| formula | symmetry | case | functional | remark | result |
|---|---|---|---|---|---|
| trimethylsilylated amorphous SiO₂ (2.1 OSiMe3 and 2.1 OH per nm²) | - | recoil ejection of OH from the surface, kick along the outward normal to the group OH as a whole, which has 1 O-Si bond to the surface and whose O lies 4.09 Å below the highest atom, 1.45 nm² cell at 0 K | HSE06 on r2SCAN geometries | not checked against measurements; a learned potential made the glass | unrelaxed binding energy of OH (cost of removal as a neutral unit, all atoms fixed) 6.01 eV |
| o-HfO₂ | Pca2₁ | N_O–Sc_Hf pair, charge +3, spin 1/2, on the O site with 3 Hf at a mean 2.10 Å, about C1 symmetry, nucleus: O with 4 Hf at 2.12 to 2.28 Å, 2.51 Å from the atom with the most spin | DFT-HSE06 | the electron may be partly the host's own | ¹⁷O HFC principal value A_ii (lowest in magnitude) -1.50 MHz; principal component of A(¹⁷O) with the second-largest magnitude -1.59 MHz; principal component of A(¹⁷O) with the largest absolute value -11.4 MHz; core spin-polarisation contribution to A_iso(¹⁷O) 2.31 MHz |